formula, case, theory, remark, total ionisation cross section σ_ion for 200 eV electrons [Å²], total ionisation cross section σ_ion for 500 eV electrons [Å²], total ionisation cross section σ_ion for 1000 eV electrons [Å²]
gaseous PN, name: phosphorus mononitride, binary-encounter-Bethe (BEB) theory on G0W0 levels//ωB97X-D3(BJ), not checked against measurements, 3.76, 2.18, 1.31
gaseous Al(O2CH)3, name: tris(formato)aluminium, binary-encounter-Bethe (BEB) theory on G0W0 levels//ωB97X-D3(BJ), not checked against measurements, 14.4, 9.02, 5.61
gaseous BF2Cl, name: chlorodifluoroborane, binary-encounter-Bethe (BEB) theory on G0W0 levels//ωB97X-D3(BJ), not checked against measurements, 5.72, 3.60, 2.25
gaseous CHF2CN, name: difluoroacetonitrile, binary-encounter-Bethe (BEB) theory on G0W0 levels//ωB97X-D3(BJ), not checked against measurements, 6.32, 4.05, 2.55
gaseous InF3(NCMe), name: (acetonitrile)trifluoroindium, binary-encounter-Bethe (BEB) theory on G0W0 levels//ωB97X-D3(BJ), not checked against measurements, 12.1, 7.81, 4.94
gaseous C5F12, name: perfluoropentane, binary-encounter-Bethe (BEB) theory on G0W0 levels//ωB97X-D3(BJ), not checked against measurements, 19.1, 12.9, 8.29
gaseous SnF4(C2H4), name: (ethylene)tetrafluorotin, binary-encounter-Bethe (BEB) theory on G0W0 levels//ωB97X-D3(BJ), not checked against measurements, 10.9, 6.96, 4.36